First-principles data

| Compound | Method | Remark | Bond dissociation enthalpy at 298 K [kJ/mol] |
|---|---|---|---|
| gas-phase reaction BCl(NH2)2 → BCl(NH2) + NH2 | r2SCAN-D4//PBE0-D3(BJ) | not checked against measurements | 506.9 |
| gas-phase reaction GeF4(NMe3) → GeF4 + NMe3 | r2SCAN-D4//PBE0-D3(BJ) | not checked against measurements | 96.6 |